First-principles data

NaHg2GaS4 (space group I-42m) was studied in HSE06, where its me* equals 0.16 m₀.